Calculated properties

According to TM, Cl at the Te position (site 5 of 6) in Cd₃Zn₅Te₈ (cadmium zinc telluride) (Pmm2, orthorhombic) (1 in 16) (remark: doubtful: it includes the strain energy of another functional's geometry) has a substitution energy of 0.3 eV. According to r2SCAN, Y at the Sr position (site 3 of 3) in δ-SrSiO₃ (1 in 6) has a substitution energy of 1.4 eV. According to r2SCAN, Ge substituting for As (site 1 of 2) in InGa5P3As3 (Pmm2) (1 in 6) has a substitution energy of 1.5 eV. According to PET-OMAD-S (machine-learned potential), Pb substituting for Ti (site 2 of 2) in D024 TiPd3 (P63/mmc) (1 in 12) has a substitution energy of 1.6 eV. At the PBEsol level, Cd at the Ag position (3-fold site) in Ag₅Pb₂O₆ (silver lead oxide) (P3̄1m, trigonal) (1 in 10) shows a substitution energy of -1.0 eV. At the r2SCAN level, Cd at the Au position in LaAuCu₄ intermetallic (F4̄3m, cubic) (1 in 4) shows a substitution energy of 0.5 eV. At the r²SCAN+rVV10 level, Ga at the Sb position (next to 6 Se) in Sb₂Se₂Te (R3m, rhombohedral) (1 in 14) shows a substitution energy of -0.3 eV. At the r2SCAN level, N at the S position in Hf₄SeS (P6̄m2, hexagonal) (1 in 4) (remark: doubtful) shows a substitution energy of 1.1 eV.